Crystal  Space group  Case  Theory  Remark  Electron effective mass [m_e]
BaSn2Te3  Pmc21  -  r2SCAN+SOC  -  0.24
SnGe2Se6  C2/c  -  DFT (r2SCAN)  -  0.31
Bi3SbP4S4  P1, triclinic  -  mTASK  doubtful  0.31
Sn2SeSO10  C2, monoclinic  -  DFT (r2SCAN)  -  0.51
Rb4IrO4  I4/m  -  DFT-PBEsol  not the ground state; doubtful: the gap is so narrow that the bands may be inverted  3.71
MgSn4ZnO6  Cm  sheet, 1 layer  rVV10  -  0.95
Cu4HfZrSe6  Pm, monoclinic  -  mBEEF  -  0.60
Zn2Al3GaSe4S4  P222, orthorhombic  -  DFT-PBEsol  -  0.24
CsRhS2  C2/m, monoclinic  -  DFT (r2SCAN)  doubtful  0.42
InGa5Te4S2  Cm  sheet, 3 layers  BEEF-vdW  -  0.32
CaP4  P21/c, monoclinic  -  HISS  -  0.70
Ca3STe2  P63/mmc, hexagonal  -  DFT (r2SCAN)  -  0.47
ScOBr  Pmmn  sheet, 2 layers  HSEsol  -  1.03
Mg2Al2Se3Te2  P-3m1, trigonal  -  GAM  -  0.32
RbNbCl6  R-3  -  DFT (LDA)  doubtful  2.28
InGaAl3As3Sb2  C222  -  DFT-PBEsol  -  0.06
ordered In0.25Ga0.75Se  Cm, monoclinic  2D slab, 2 layers  DFT (LDA)  -  0.13
Pb2GeBr6  P-31m, trigonal  2D slab, 4 layers  rVV10  -  0.29
MgZn3Mo4O16  C2, monoclinic  -  DFT-PBEsol  -  1.28
LiAuH2  R-3m, rhombohedral  -  rev-vdW-DF2  -  0.08
V2SeS3H2  Pm, monoclinic  -  r2SCAN+D3(BJ)  doubtful  0.93
BaCa4Se5  C2/m  -  AK13  doubtful  0.56
Ga2Te3Se2  C2/m, monoclinic  -  rVV10  -  0.35
Sb2ScAlO6  R3m, rhombohedral  -  DFT (r2SCAN)  -  0.52